* CdZnS2 [R3m], (11-20) surface, 7.9 Å film: PBE (remark: doubtful: it includes the strain energy of another functional's geometry) surface energy 0.31 J/m2
* TaTiC₂ [R3̄m], (112̄0) surface, d_slab = 6.2 Å: PBEsol surface energy 3.91 J/m2
* CoMo₂S₄ [C2/m], (001) surface, d_slab = 16.1 Å: PBE surface energy 1.90 J/m2
* LiRbO [P6₃/mmc], (112̄0) surface, d_slab = 5.1 Å: PBE+D3(BJ) (remark: doubtful: it includes the strain energy of another functional's geometry) surface energy 0.63 J/m2